First-principles data

| compound | space group | system | functional | remark | energy of formation [eV per atom] | expt. |
|---|---|---|---|---|---|---|
| SnSi9 | I-4m2 | - | LAK | - | 0.08 | - |
| ordered Si1.5Ge0.5C | P63mc, hexagonal | - | PBEsol | - | 0.18 | - |
| ordered In0.5Ga0.25Al0.25P | Pm, monoclinic | - | PET-OMAD-S (machine-learned potential) | - | -0.33 | - |
| magnesium difluoride (MgF2) | Imma, orthorhombic | initialized in the C2/m phase | r2SCAN | doubtful: it includes the strain energy of another functional's geometry | -3.66 | MgF2 (P42/mnm): formation enthalpy -1124 kJ/mol (298 K, fluorine bomb calorimetry) |
| C4GePb5 | R3m, rhombohedral | - | PET-OMAD-S (machine-learned potential) | - | 1.31 | - |
| ordered Sc0.8In0.2N | R-3m, rhombohedral | - | PBE | doubtful: it includes the strain energy of another functional's geometry | -1.50 | - |
| Al2Cu3Ni3 | Pmm2, orthorhombic | - | PET-OMat-S (machine-learned potential) | - | -0.32 | - |
| molybdenum monophosphide (MoP) | P63/mmc, hexagonal | - | PET-MAD-S 1.6 (machine-learned potential) | - | -0.69 | - |